Simulation summary

Formula  Symmetry  System  Method  Remark  Highest phonon wavenumber at q = 0 (without LO–TO splitting) [cm-1]
tetragonal FeGa5Hf  P4/mmm, No. 123  uniaxial [100] strain of -2.4%  GGA-PBEsol  without LO-TO splitting  324
rhombohedral BrF2Li  R-3m, No. 166  -  GGA-PBEsol  without LO-TO splitting  477
tetragonal Br4CaCsRb  I4mm, No. 107  constrained to the CsRbCaCl4 lattice  r²SCAN  without LO-TO splitting  311
hexagonal FeInO3  -  -  GGA-PBEsol  not the ground state; doubtful; without LO-TO splitting  669
tetragonal Co2CsP2  I4/mmm, No. 139  uniaxial [001] strain of -1.6%  PET-OMat-S (machine-learned potential)  without LO-TO splitting  375
orthorhombic InN4ScY2  Cmmm, No. 65  uniaxial [010] strain of -3%  SevenNet-l3i5 (machine-learned potential)  without LO-TO splitting  606
monoclinic BeSe2Te3Zn4  Cm, No. 8  P = 2 GPa  GGA-PBEsol  without LO-TO splitting  502
trigonal Al2Ga4N5Sb  P3m1, No. 156  -  GGA-PBEsol  without LO-TO splitting  712
trigonal AlAs3Ga7N5  P3m1, No. 156  ε_biax = -4.5% in the (0001) plane, all other strains zero  SevenNet-0 (machine-learned potential)  without LO-TO splitting  531
tetragonal Sr2Zn  I4/mcm, No. 140  -  GGA-PBEsol  without LO-TO splitting  114
tetragonal CoPt8  I4/mmm, No. 139  (001)-plane biaxial strain: +1.5%  GGA-PBEsol  without LO-TO splitting  179
monoclinic B4HfZr3  Cm, No. 8  -  PET-OMAD-S (machine-learned potential)  without LO-TO splitting  628
rhombohedral Cl6MgSn  R-3, No. 148  -  GGA-PBEsol  without LO-TO splitting  300
CuGeF6  P-1  -  SevenNet-0 (machine-learned potential)  without LO-TO splitting  589
CdHgZn2O4  R3m  -  r²SCAN  without LO-TO splitting  577
orthorhombic IrMo4Pt3  Amm2, No. 38  -  GGA-PBEsol  without LO-TO splitting  265
triclinic Ag2AlAsS4  P1, No. 1  (001)-plane biaxial strain: +2.4%  GGA-PBEsol  without LO-TO splitting  461
La2InTe  P4/mmm  -  PET-OMat-S (machine-learned potential)  without LO-TO splitting  130
rhombohedral Cd4MgS2Te3  R3m, No. 160  -  r²SCAN  without LO-TO splitting  363
rhombohedral scandium(III) selenide (Sc2Se3)  R-3, No. 148  -  GGA-PBEsol  without LO-TO splitting  312
monoclinic Pb2Se4SnZn  P2/m, No. 10  -  MACE-MPA-0 (machine-learned potential)  without LO-TO splitting  152
ilmenite-type MnO3Zn  -  -  SevenNet-0 (machine-learned potential)  without LO-TO splitting  621
tetragonal Hg3Se4Zn  I-42m, No. 121  -  Stillinger-Weber (force field)  without LO-TO splitting  294
orthorhombic Ga2Y  Cmcm, No. 63  constrained to the ScGa2 lattice  HSE  without LO-TO splitting  275
tetragonal LuMg3Y2  P4/mmm, No. 123  -  r²SCAN  without LO-TO splitting  230
trigonal C4PbSi4Sn  P3m1, No. 156  constrained to the GeSi4C4Sn lattice  r²SCAN  without LO-TO splitting  923
tetragonal GaLaLi2O4  I-42m, No. 121  constrained to the Li2LaAlO4 lattice  r2SCAN+D3(BJ)-ATM  without LO-TO splitting  648
ScPbIO6  P312  -  HSE  without LO-TO splitting  718
rhombohedral As2SnTe4  R-3m, No. 166  -  optB88-vdW  without LO-TO splitting  178
LaInSi2  P-3m1  -  r²SCAN  without LO-TO splitting  308
tetragonal O2Sb2Se  I4/mmm, No. 139  -  GGA-PBEsol  without LO-TO splitting  424
orthorhombic AsBi3Ga3In  Amm2, No. 38  -  GGA-PBEsol  without LO-TO splitting  213